{"formula": "EuPt4In", "sg": "F-43m", "case": "(110) surface, ending in half a plane of Pt over EuPt2In", "xc": "DFT (r2SCAN)", "isotropic surface stress f (tensile positive) [N/m]": 1.1}
{"formula": "AgCuCdSiS₄", "sg": "I4̄, #82", "case": "Al-for-Si substitution (Al_Si), in the growth that favours it most", "xc": "r2SCAN with HSE06 band edges", "formation energy (EF = Eg/2) [eV]": 0.29}
{"formula": "Rb₂Se₂", "sg": "P6̄2m, #189", "case": "O-for-Se substitution (O_Se), site 2e at 0 0 0.3", "xc": "r2SCAN+rVV10 with HSE06 band edges", "number of unpaired electrons per defect of charge +1": 1, "number of unpaired electrons per defect of charge 0": 0.00, "number of unpaired electrons per defect of charge -2": 0.00}
{"formula": "Sr2YSbO6", "sg": "P21/c", "case": "F on O's site, site 4e at 0.19 0.02 0.27, in the growth that favours it most", "xc": "r2SCAN with HSE06 band edges", "formation energy in the +1 charge state with the Fermi level at the valence band maximum [eV]": -2.21, "formation energy in the 0 charge state with the Fermi level at the valence band maximum [eV]": 2.34, "formation energy in the -1 charge state with the Fermi level at the valence band maximum [eV]": 6.36}